Simulation summary

monoclinic HfO2 in P21/c, S on O's site next to Sn on Hf's site, in its lowest form at each charge by DFT-HSE06 (remark: not checked against measurements) → formation energy relative to the unstrained crystal at -1.5% hydrostatic volume strain, charge +2, Fermi energy at the valence band edge 115 meV, formation energy relative to the unstrained crystal at +1.5% hydrostatic volume strain, charge +2, Fermi energy at the valence band edge -146 meV, formation enthalpy change of the defect in charge state +2 with -2% equibiaxial strain in the (001) plane, Fermi energy at the valence-band edge 284 meV, formation enthalpy change of the defect in charge state +2 with +2% equibiaxial strain in the (001) plane, Fermi energy at the valence-band edge -365 meV, ΔE_f (q = +2, E_F = E_VBM) at -1% strain under uniaxial stress along [100] -4 meV, ΔE_f (q = +2, E_F = E_VBM) at +1% strain under uniaxial stress along [100] -1 meV